Computed values

Compound	Case	Method	Remark	Result
decomposition of surface-bound C$_{2}$H$_{5}$ to surface-bound CH$_{3}$CH and hydrogen adatom on Ir(100)	-	harmonic transition-state theory on r²SCAN+rVV10//rev-vdW-DF2	the same calculation in rev-vdW-DF2 missed its lab check on barriers	log10 of the forward rate constant in s⁻¹ (200 °C) 13.0; log10 of the forward rate constant in s⁻¹ (300 °C) 12.9; log10 of the forward rate constant in s⁻¹ (400 °C) 12.9; log10 of the backward rate constant in s⁻¹ (300 °C, per site at unit coverages) 7.1
the reaction Ru(cyclo[CH2CHCHCHCHCH])(cymene)* → Ru(cymene)* + cyclo[CH2CHCHCHCHCH]* on Ru(10-11)	cymene: p-cymene	harmonic transition-state theory on RPBE//rev-vdW-DF2	an adsorbate's ring lies on the surface, and has nearly left its metal; only an estimate, as no saddle converged	log10 of the forward rate constant in s⁻¹ (200 °C) 12.9; log10 of the forward rate constant in s⁻¹ (300 °C) 12.9; log10 of the forward rate constant in s⁻¹ (400 °C) 12.9
the reaction SiH(CH3)3* → Si(CH3)3* + H* on Mo(110) precovered with 8.0 Cl per nm²	1.12 nm² cell	harmonic transition-state theory on RPBE//rev-vdW-DF2	the layer rearranges into a higher form than its reference, and a lower one may exist; may be too fast, as any rise to the separated fragments isn't counted; the reactant is unbound in this method, so this means little	log10 of the forward rate constant in s⁻¹ (200 °C) -5.7; log10 of the forward rate constant in s⁻¹ (300 °C) -2.7; log10 of the forward rate constant in s⁻¹ (400 °C) -0.6
reaction Ni(EtCp)* + H* → Ni* + EtCpH* on Ni/Si-terminated NiSi(010) (axes b < a < c)	EtCpH: 1-ethylcyclopentadiene	harmonic transition-state theory on r²SCAN+rVV10//rev-vdW-DF2	the same calculation in rev-vdW-DF2 missed its lab check on barriers; the surface itself rearranges; only an estimate, as no saddle converged	log10 of the forward rate constant in s⁻¹ (200 °C, per site at unit coverages) -13.7; log10 of the forward rate constant in s⁻¹ (300 °C, per site at unit coverages) -8.9; log10 of the forward rate constant in s⁻¹ (400 °C, per site at unit coverages) -5.5; log10 of the backward rate constant in s⁻¹ (300 °C, per site at unit coverages) -10.0
the reaction Rh(CH2CHCH2)3* → Rh(CH2CHCH2)2(CH2CHCH)* + H* on Rh(211) precovered with 7.3 CO per nm²	1.78 nm² cell	harmonic transition-state theory on optB88-vdW//rev-vdW-DF2	the same calculation in rev-vdW-DF2 missed its lab check on clean surfaces' barriers; an adsorbed state may be short-lived; the barrier may be too high, as the path starts above the reactants' lowest state; may be too fast, as any rise to the separated fragments isn't counted	log10 of the forward rate constant in s⁻¹ (200 °C) 2.2; log10 of the forward rate constant in s⁻¹ (300 °C) 4.0; log10 of the forward rate constant in s⁻¹ (400 °C) 5.3
Al(C$_{2}$H$_{5}$)$_{3}$* → Al(C$_{2}$H$_{5}$)$_{2}$* + C$_{2}$H$_{5}$* on the (110) face of NiAl, Al/Ni-terminated, with 1.2 iPr-amd nm⁻² preadsorbed	1.64 nm² cell, iPr-amd: N,N'-diisopropylacetamidinate	harmonic transition-state theory on optB88-vdW//rev-vdW-DF2	the same calculation in rev-vdW-DF2 missed its lab check on clean surfaces' barriers; the layer rearranges into a higher form than its reference, and a lower one may exist; an earlier saddle may be higher; may be too fast, as any rise to the separated fragments isn't counted	log10 of the forward rate constant in s⁻¹ (200 °C) 7.6; log10 of the forward rate constant in s⁻¹ (300 °C) 8.5; log10 of the forward rate constant in s⁻¹ (400 °C) 9.1
reaction Hf(CH3O)(MeCp)2(CH3)(NH2)* → Hf(CH3O)(MeCp)2(CH3)(NH)* + H* on Hf/N-terminated HfN(100)	-	harmonic transition-state theory on r²SCAN+rVV10//rev-vdW-DF2	the same calculation in rev-vdW-DF2 missed its lab check on barriers; DFT didn't follow the whole path	log10 of the forward rate constant in s⁻¹ (200 °C) 3.2; log10 of the forward rate constant in s⁻¹ (300 °C) 5.0; log10 of the forward rate constant in s⁻¹ (400 °C) 6.2; log10 of the backward rate constant in s⁻¹ (300 °C, per site at unit coverages) 0.9
elementary step Zr(CH$_{2}$)(CH$_{3}$)* → Zr(CH$_{3}$)* + CH$_{2}$* on the Al-terminated D0₂₃-ZrAl$_{3}$(110) slab	-	harmonic transition-state theory on optB88-vdW//rev-vdW-DF2	the same calculation in rev-vdW-DF2 missed its lab check on barriers; the saddle has no imaginary mode on a rigid slab	log10 of the forward rate constant in s⁻¹ (200 °C) 3.6; log10 of the forward rate constant in s⁻¹ (300 °C) 5.2; log10 of the forward rate constant in s⁻¹ (400 °C) 6.4; log10 of the backward rate constant in s⁻¹ (300 °C, per site at unit coverages) 4.3
the reaction Mo(CO)6* → Mo(CO)5* + CO* on Si-terminated tetragonal MoSi2(112) precovered with 4.8 I per nm²	1.65 nm² cell	harmonic transition-state theory on r²SCAN+rVV10//rev-vdW-DF2	the same calculation in rev-vdW-DF2 missed its lab check on clean surfaces' barriers; may be too fast, as any rise to the separated fragments isn't counted	log10 of the forward rate constant in s⁻¹ (200 °C) -1.9; log10 of the forward rate constant in s⁻¹ (300 °C) 0.6; log10 of the forward rate constant in s⁻¹ (400 °C) 2.3; log10 of the reaction probability per collision from the gas (300 °C, if the layer doesn't block it) -11.5
the reaction N(CH3)2* → CH3NCH2* + H* on Al/Cu-terminated θ-CuAl2(101)	-	harmonic transition-state theory on optB88-vdW//rev-vdW-DF2	the same calculation in rev-vdW-DF2 missed its lab check on barriers	log10 of the forward rate constant in s⁻¹ (200 °C) -1.4; log10 of the forward rate constant in s⁻¹ (300 °C) 1.2; log10 of the forward rate constant in s⁻¹ (400 °C) 3.0; log10 of the backward rate constant in s⁻¹ (300 °C, per site at unit coverages) 4.5
on-surface decomposition Co(CH$_{3}$N(CH$_{3}$)CH$_{2}$CHN(CH$_{3}$)CH$_{3}$)* → Co* + CH$_{3}$N(CH$_{3}$)CH$_{2}$CHN(CH$_{3}$)CH$_{3}$* over Co/Si-terminated CoSi$_{2}$(110)	-	harmonic transition-state theory on optB88-vdW//rev-vdW-DF2	the same calculation in rev-vdW-DF2 missed its lab check on barriers	log10 of the forward rate constant in s⁻¹ (200 °C) 10.8; log10 of the forward rate constant in s⁻¹ (300 °C) 11.3; log10 of the forward rate constant in s⁻¹ (400 °C) 11.5; log10 of the backward rate constant in s⁻¹ (300 °C, per site at unit coverages) 6.4
the reaction CH2CH* → CH2C* + H* on Al/Ru-terminated RuAl(110)	-	harmonic transition-state theory on RPBE//rev-vdW-DF2	-	log10 of the forward rate constant in s⁻¹ (200 °C) 10.4; log10 of the forward rate constant in s⁻¹ (300 °C) 11.0; log10 of the forward rate constant in s⁻¹ (400 °C) 11.4; log10 of the backward rate constant in s⁻¹ (300 °C, per site at unit coverages) 6.5
reaction Al(acac)(CH3)2* → Al(acac)(CH3)* + CH3* on Al-terminated Ni2Al3(10-11)	acac: acetylacetonate	harmonic transition-state theory on rev-vdW-DF2	this method missed its lab check on barriers	log10 of the forward rate constant in s⁻¹ (200 °C) 7.9; log10 of the forward rate constant in s⁻¹ (300 °C) 8.6; log10 of the forward rate constant in s⁻¹ (400 °C) 9.1; log10 of the backward rate constant in s⁻¹ (300 °C, per site at unit coverages) 5.2; log10 of the reaction probability per collision from the gas (300 °C) 0.0
H transfer to the surface (SiH$_{2}$I$_{2}$* → SiHI$_{2}$* + H*) on the Si-terminated TaSi$_{2}$(10$\bar{1}$2) slab with a preadsorbed Cl layer of 9.2 atoms nm⁻²	slab cell with a surface area of 1.53 nm²	harmonic transition-state theory on RPBE//rev-vdW-DF2	the surface itself rearranges; the layer rearranges into a lower form than its reference; it may split as it lands; the layer has a lower arrangement that the search missed; counts from the reactant's rearranged layer; the top may be too high, as its layer is in a higher form than the reactant's; may include a further rebuilding of the surface; the layer is metastable; the reactant is unbound in this method, so this means little	log10 of the forward rate constant in s⁻¹ (200 °C) -19.1; log10 of the forward rate constant in s⁻¹ (300 °C) -13.5; log10 of the forward rate constant in s⁻¹ (400 °C) -9.6